DFT results

Crystal & Symmetry & Theory & Film's extinction coefficient k at 248 nm & Film's refractive index n at 248 nm \\
\hline
NaLiMgGe & F-43m, No. 216 & r2SCAN+rVV10 with the gap of HSE06, with independent particles & 2.85 & 0.90 \\
Ba₄Y₂Fe₂O₁₁ & Pmc2₁, No. 26 & r2SCAN+U with the gap of HSE06, with independent particles & 0.80 & 2.25 \\
MgGa₅O₈ & F-43m, No. 216 & r2SCAN, with independent particles & 0.03 & 1.99 \\
FeCo₆ & C2/m, No. 12 & r2SCAN, with independent particles & 2.36 & 0.96 \\
Ca₅Sn₂As₆ & Pbam, No. 55 & r2SCAN with the gap of HSE06, with independent particles & 2.41 & 2.35 \\
inverse spinel NiFe2O4 & Imma & r2SCAN with the gap of HSE06, with independent particles & 1.22 & 2.93 \\
Bi6VO12 & R-3 & r2SCAN, with independent particles & 1.26 & 2.59 \\
10H-SiC & P3m1 & r2SCAN with the gap of HSE06, with independent particles & 0.09 & 3.14 \\